Q: What does r2SCAN with HSE06 band edges give for H at an interstitial site in ErBi2O4Cl in P4/mmm, No. 123 (at the chemical potential limit most favorable to the defect)?
A: The formation energy with Fermi level in mid gap is 0.25 eV.

Task: estimate the r2SCAN+rVV10 with HSE06 band edges result for interstitial H in GeS in P21/m (in the growth that favours it most) (remark: The perfect crystal gains by a distortion that a defect or a carrier set off in another calculation, so it is probably unstable at 0 K, and these numbers are for the undistorted form).
Answer: formation energy with Fermi level in mid gap 1.63 eV

Task: estimate the r2SCAN with HSE06 band edges result for Cl on O's site in Ba10Bi7Sb3O30 in P-1 (site 2i at 0.37 0.57 0.12, in the growth that favours it most) (remark: further charges may be stable).
Answer: formation energy with Fermi level in mid gap 2.88 eV

Task: estimate the r2SCAN+rVV10 with HSE06 band edges result for H at an interstitial site in La4N2Se3 in C2/c, No. 15 (at the chemical potential limit most favorable to the defect).
Answer: formation energy with Fermi level in mid gap 0.21 eV